Computed values

compound, symmetry, system, method, result, experiment
B2 O6 Sr1 Ti1, "R3̄, #148", -, HSE, computed minimum vertical gap between the valence and conduction bands 4.96 eV, -
BiZrO₄ (bismuth zirconium oxide), "P1̄, #2", -, HSE, computed minimum vertical gap between the valence and conduction bands 2.12 eV; bandgap calculated with spin–orbit coupling (SOC) 2.12 eV, -
BaMg(SeO3)2, P21/c, -, HSE, computed minimum vertical gap between the valence and conduction bands 5.36 eV; bandgap calculated with spin–orbit coupling (SOC) 5.28 eV, -
RuSi8As8S7, P1, -, HSE, computed minimum vertical gap between the valence and conduction bands 1.61 eV, -
Ge1 O8 Zr3, "I4̄2m, #121", -, HSE, computed minimum vertical gap between the valence and conduction bands 5.97 eV; D_calc 6.03 g/cm^3; energy relative to competing phases 6 meV atom⁻¹, -
CrGeTe3, R-3, -, r²SCAN, computed minimum vertical gap between the valence and conduction bands 1.06 eV, -
YCuW2O8, P2/c, no spin, HSE, computed minimum vertical gap between the valence and conduction bands 2.62 eV; D_calc 7.21 g/cm^3, -
2H-YCuO2, P63/mmc, -, HSE, computed minimum vertical gap between the valence and conduction bands 4.07 eV; bandgap calculated with spin–orbit coupling (SOC) 3.95 eV; D_calc 5.00 g/cm^3; energy relative to competing phases -16 meV atom⁻¹, YCuO2 (phase not stated): optical gap 3.5 eV
In₂AlN₃ (indium aluminum nitride), "Cmc2₁, #36", -, HSE, computed minimum vertical gap between the valence and conduction bands 1.76 eV; bandgap calculated with spin–orbit coupling (SOC) 1.76 eV, -
ordered Mg₀.₄Cd₀.₂Zn₀.₄Se, "Imm2, #44", -, HSE, computed minimum vertical gap between the valence and conduction bands 2.46 eV; bandgap calculated with spin–orbit coupling (SOC) 2.39 eV, -
As2 Mg1 O10 Rb2 W1, "P1, #1", -, HSE, computed minimum vertical gap between the valence and conduction bands 4.73 eV, -
hexagonal GdInO₃, -, -, r2SCANh, computed minimum vertical gap between the valence and conduction bands 3.47 eV; D_calc 7.42 g/cm^3; energy relative to competing phases -7 meV atom⁻¹, -